Simulation summary

Q: What does r2SCAN on r2SCAN+rVV10 geometries give for a C atom (in C4H10Al; bonded to 3 H and C; one of 2 alike) of reacted AlEt3 (split into C4H10AlCl (with Cl from the slab, with no bond to the surface) and C2H5 (on Si)) on Si(100)-(2×1) with two Cl atoms per dimer, one at each end (areal coverage of 0.85 per square nanometer) (remark: other products may be lower)?
A: The ground-state Bader charge of C is -0.01 e, the final-state Bader charge of C, including the core-hole charge is -1.11 e and the change in adsorbate Bader electron population from the ground state to the core-hole state (overestimates electron transfer) is 0.10.

Q: What does r2SCAN+rVV10 on rescaled r2SCAN geometries give for a N_i center in Ti (titanium) (space group P63/mmc) (N absorbed from N2 gas into its preferred site, coordinated to 6 Ti) (remark: the same calculation in r2SCAN missed its lab check on heats of solution)?
A: The E_sol (no ZPE) is -4.37 eV and the dissolution energy with r2SCAN zero-point correction is -4.35 eV.

Q: What does r2SCAN ΔSCF on r2SCAN+rVV10 geometries give for a surface O atom (bonded to 3 Hf, and to Hf of the adsorbate; 1.0 Å below the adsorbate-free surface's top heavy atom) beside the adsorbed product of the step (O)2Hf(NEtMe)2* + H2O → (O)2Hf(NEtMe)(OH)* + HNEtMe (earlier: Hf(NEtMe)4 binds at O-H and loses NEtMe as HNEtMe, then the grafted group loses NEtMe as HNEtMe to another O-H) on monoclinic HfO2(-111) hydroxylated to 2.3 bridged and 2.3 terminal OH groups/nm² (areal coverage of 0.76 per square nanometer) (remark: its lab check passed, but had no case like this; the product may have lower forms)?
A: The binding energy Eb of the oxygen 1s level with respect to the vacuum level of the surface without adsorbates (calibrated to one measured line) is 535.36 eV, the binding energy offset of the oxygen 1s photoemission peak from the substrate's own peak is 0.16 eV, the initial-state contribution to the O 1s core-level shift relative to the substrate peak is 0.17 eV and the final-state component of the O 1s CLS (referenced to the substrate line) is -0.01 eV.

Q: What does r2SCAN+rVV10 give for a surface Ru atom (bonded to 9 Ru, and to O of the adsorbate; 1.1 Å below the adsorbate-free surface's top heavy atom) beside intact adsorbed MoOCl4 on Ru(0001), with a quarter layer of O in hcp hollows (2×2) (coverage 0.99 per nm²) (remark: at best metastable, as a reacted form is lower)?
A: The min. Ru-Ru bond distance is 2.62 angstrom, the longest Ru–Ru bond length is 2.73 angstrom and the interatomic distance of the Ru-O bond (substrate to adsorbate) is 2.13 angstrom.

Task: estimate the r²SCAN result for Ag-doped Rh Σ5 (310)[001] symmetric tilt grain boundary (fcc) (solute at the most compressed Rh site of the GB, 1 atom per 0.91 nm²) (remark: this method missed its lab check).
Answer: segregation energy from substitutional solution in bulk rhodium (negative when the solute is bound) 0.03 eV

Task: estimate the HSE result for H interstitial near the amorphous HfO2/amorphous Al2O3 interface (depth of 1.4 Å in amorphous Al2O3 from interface 2, 1 O neighbor(s) in charge state +1, 2 Hf neighbor(s) in charge state -1) (remark: one site in one model; a metastable level; the H stays a proton, with its electrons on the stack's own atoms; not converged with the cell's size; its depth differs with its charge; this method missed its lab check).
Answer: 0/-1 trap level above the valence band edge of amorphous HfO2 1.94 eV, Ec − E(0/-1), amorphous HfO2 3.61 eV, 0/-1 trap level above the valence band edge of amorphous Al2O3 1.75 eV and Ec − E(0/-1), amorphous Al2O3 3.69 eV

Q: What does scalar-relativistic ωB97M-V give for a pair of neutral Ca and Co atoms in vacuum (most stable electronic state found, E = 0 for the dissociated atoms) (remark: not checked against measurements)?
A: The energy relative to the separated atoms at R = 0.5 Å is 1020.8 eV, the energy relative to the separated atoms at R = 0.6 Å is 536.3 eV, the energy relative to the separated atoms at R = 0.7 Å is 289.1 eV, the energy relative to the separated atoms at R = 0.8 Å is 164.2 eV, the energy relative to the separated atoms at R = 0.9 Å is 97.59 eV and the energy relative to the separated atoms at R = 1 Å is 59.52 eV.

Task: estimate the PBEsol ΔSCF on r2SCAN+rVV10 geometries result for a C atom (bonded to 3 H and N; one of 8 alike) of intact adsorbed Hf(NMe2)4 on bare TiN(100) surface (areal coverage of 0.86 per square nanometer) (remark: not checked against measurements; the hole is probably overscreened in this small cell).
Answer: C 1s core-level shift relative to C bonded to 3 H and N in gas-phase Hf(NMe2)4 (adsorbate-free surface's work function added) -1.61 eV

Q: What does scalar-relativistic r2SCAN give for a pair of neutral He and Pd atoms in vacuum (different orbitals for different spins, lowest state found)?
A: The number of unpaired electrons (nα − nβ) at r = 1.3 Å is 0.00, the number of unpaired electrons (nα − nβ) at r = 1.4 Å is 0.00, the number of unpaired electrons (nα − nβ) at r = 1.5 Å is 0.00, the number of unpaired electrons (nα − nβ) at r = 1.6 Å is 0.00, the number of unpaired electrons (nα − nβ) at r = 1.8 Å is 0.00 and the number of unpaired electrons (nα − nβ) at r = 2 Å is 0.00.

Q: What does PBEsol on r2SCAN+rVV10 geometries give for a free-standing (110) slab of tetragonal (P42/nmc) Hf0.5Zr0.5O2 with 2 cation layers (hkl for a 3.6 × 3.6 × 5.2 Å cell, Hf/Zr planes alternating, 2 × (O → 2 F) per face per 26 Å²) (remark: not checked against measurements; the film left that phase as it relaxed, and what it became depends on the search)?
A: The surface excess energy per unit area, averaged over the top and bottom surfaces and referenced to the crystal and free HF and H2O at 0 K is -1.394 J/m2, the E − E_ref (ref.: bulk monoclinic P21/c with isolated HF and H2O at 0 K) is -1034.0 meV per cation and the absolute vacuum-level difference between the two surfaces is 0.00 eV.

Q: What does ωB97M-V//ωB97X-D3(BJ) give for gaseous BBr3 (name: boron tribromide)?
A: The vertical ionisation energy (VIE) is 10.58 eV and the adiabatic ionisation energy is 10.37 eV.

Q: What does a collision-limit estimate on CCSD(T)//PBE0-D3(BJ) with Lindemann falloff give for the gas-phase reaction cyclo[CH(CH3)CH2CH2CH2CH2CH2] → cyclo[CH2CH2CH2CH2CH2CH] + CH3 (remark: not checked against measurements)?
A: The upper bound on the rate constant as log10(k/s⁻¹), 300 °C, 100 Pa N2 is -14.4.

Task: estimate the B3LYP-D4/C-PCM result for the second transition state in the aqueous cleavage of the Si-O bond of Si(OH)F2-OSiH3 (a cluster model of SiO2) by water (helped by ethylenediamine) (3 further explicit waters, etchant at 1 mol/L, associative path; at this point: Si-O breaks).
Answer: length of the Si–O bond to the leaving group 2.286 angstrom and magnitude of the imaginary vibrational frequency 182 1/cm

Q: What does RPA@PBEsol//r2SCAN+rVV10 give for SiMe3(NMe2) adsorbed on hydroxylated anatase TiO2(001), with 4.7 terminal OH per nm² (adsorbed as the whole molecule, 0.78 per square nanometre) (remark: not checked against measurements; the real surface's reconstruction is left out; at best metastable, as a reacted form is lower in r2SCAN+rVV10)?
A: The E_ads (negative for stable adsorption) is -0.82 eV.

Q: What does ωB97M-V//ωB97X-D3(BJ) give for gaseous WO(OH) (name: hydroxooxotungsten) (remark: the doublet is spin-contaminated, so the true gap may differ much)?
A: The ΔE_elec (doublet − quartet) is 0.33 eV.

Task: estimate the LAK on r2SCAN geometries result for an O atom (bonded to 3 In and 1 Zn; 3.46 Å from the defect) at interstitial H (charge -1; as H on metal; nearest metals Ga at 1.6 Å, Ga at 2.1 Å, Ga at 3.1 Å, In at 3.2 Å and In at 3.2 Å) in amorphous In-Ga-Zn oxide (In:Ga:Zn = 3:1:1) (remark: such values missed their lab check; a learned potential made the glass; usually not the lowest form at this charge).
Answer: ¹⁷O quadrupolar coupling constant C_Q 2.70 MHz